First-principles data

- Co adsorbed on free-standing monolayer 1T-HfS2: HSE06 (remark: a carrier spreads over the cell; such sites, shapes and spins missed their lab check) separation between the Co atom and its closest neighbour, S, for q = 0 2.25 Å, height of the Co atom above the outermost atomic plane (q = 0) 0.63 Å, Bader charge of the Co atom in charge state 0 0.60 e